First-principles data

- Ir2RhNiLa6 in #146: r2SCAN real dielectric function ε1(633 nm) 3.3, ε2 at 633 nm 16
- In2Tl2TeSe3 in #42: r²SCAN+rVV10 calculated minimum direct energy gap 0.85 eV, calculated Eg (with SOC) 0.63 eV